r2SCAN+rVV10 with HSE06 band edges gives Im-3m Nb(100) on Ia-3d Y3Al5O12(100), fit 3 (remark: this method failed a lab check: a barrier's change between two metals on one substrate) an E_c − E_F at the interface of 1.18 eV and an E_F − E_v at the interface of 5.06 eV.